Simulation summary

Q: What does RPBE ΔSCF on r2SCAN+rVV10 geometries give for a surface Ni atom (bonded to 6 Al and 4 Ni, and to O of the adsorbate; 0.1 Å below the adsorbate-free surface's top heavy atom) beside adsorbed atomic O on clean (110) surface of NiAl (1.08 nm⁻² coverage) (remark: its lab check passed, but had no case like this)?
A: The core-level Ni 2p3/2 binding energy (from the Fermi level, calibrated to one measured line) is 852.44 eV and the core-level Ni 2p3/2 binding-energy shift (relative to the substrate's own line) is -0.43 eV.